{"formula": "Mg15HfBeSi15As24P8", "sg": "P1", "xc": "r2SCANh", "formation energy [eV per atom]": -0.45}